When substitutional sulfur on the phosphorus site in monoclinic LaAs₂P₃ [P2₁/m] (Wyckoff 2e, fractional coordinates (0.28, 0.25, 0.93), defect formation energy minimized over allowed chemical potentials) is calculated with r2SCAN with HSE06 band edges, the formation energy (charge +1, Fermi level at VBM) is 2.23 eV, the formation energy (charge 0, Fermi level at VBM) is 1.95 eV and the formation energy (charge -1, Fermi level at VBM) is 1.96 eV.
When the (011) surface of C2H8Br3CuNO [P-1] (ending in 2 H over 2 H and C, from the bulk band edges) is calculated with HSE06, the IP is 6.41 eV.
When substitutional arsenic on the selenium site in monoclinic LaSe₂ [P2₁/c] (Wyckoff 4e, fractional coordinates (0.5, 0.68, 0.38), defect formation energy minimized over allowed chemical potentials) is calculated with r2SCAN+rVV10 with HSE06 band edges, the formation energy for E_F in the middle of the band gap is 0.04 eV.
When tetragonal RbCu₄Se₃ [P4/mmm] is calculated with r2SCAN, the Cu–Se nearest-neighbor distance is 2.41 angstrom and the Rb–Se nearest-neighbor distance is 3.53 angstrom.